Computed values

We ran HSE06 on ordered Ba₀.₅Sr₀.₅Be₂N₂ (P4/nbm, #125) and found that its calculated electronic band gap is 2.6 eV.

When GeLaSc (I4/mmm, #139) is calculated with PBEsol, the compression modulus is 60 GPa.

When ZnCO3 (P3121) is calculated with r2SCAN, the crystallographic density Dx is 3.67 g cm⁻³, the energy above the convex hull of competing phases is 39 meV per atom and the cohesive energy per atom is 5.06 eV atom⁻¹. In the lab, ZnCO3 (calcite type, R-3c) shows a density of 4.43 g/cm³.

We ran r2SCAN on Al₇N₈Y (Pmc2₁, #26) and found that its crystallographic density Dx is 3.61 g cm⁻³, its energy above the convex hull of competing phases is 107 meV per atom and its cohesive energy per atom is 5.79 eV atom⁻¹.

We ran r2SCAN+rVV10 on SZr₂(001) surface (Pnma, #62) and found that its specific surface energy is 1.8 J/m2.

We ran r2SCAN+rVV10 on Cd6Te5S (P-421m) and found that its compression modulus is 45 GPa.

We ran r2SCAN+U+rVV10 on Al₅Cu₅GeO₁₂ (Pm, #6) and found that its G is 67 GPa and its modulus of elasticity is 171 GPa.

We ran HSE06 on AlC₄Ru₁₂Zr₃ (P4/mmm, #123) and found that its E_form is -0.4 eV atom⁻¹.

We ran Slack's formula on r2SCAN+rVV10's elastic constants on HfK₂O₃ (Immm, #71) and found that its κL (Slack, 300 K) is 1.6 W/mK.

When the (20-21) surface of D019 WCo3 (P63/mmc) is calculated with r2SCAN, the work function φ is 4.9 eV.

When MgSe₂TeZn₂ (I4̄m2, #119) is calculated with r2SCAN+rVV10, the magnetization M is 0.0 μ_B/atom.

When N₃Pa₂Te(001) surface (P4/nmm, #129) is calculated with r2SCAN, the work function φ is 6.0 eV.

When CdO₇Sn₃ (P1̄, #2) is calculated with r2SCAN, the compression modulus is 171 GPa.

We ran r2SCAN on Bi3Co3O11 (Pn-3) (remark: the magnetic order is undecided) and found that its largest site-resolved magnetic moment is 0.45 Bohr magnetons, its saturation magnetisation μ_0M_s is 0.13 T, its Fermi-level spin polarization magnitude is 100 % and its ferromagnetic stabilization energy relative to the lowest competing magnetic order is 1 meV per magnetic atom.

We ran PBEsol on C₂Si₂Zr₃ (P3̄m1, #164) and found that its magnetization M is 0.0 μ_B/atom.

When AlNbPt (F4̄3m, #216) (compare: mixture) is calculated with LDA against the same mixture relaxed again, the LDA energy relative to the mixture of competing phases is 86 meV per atom.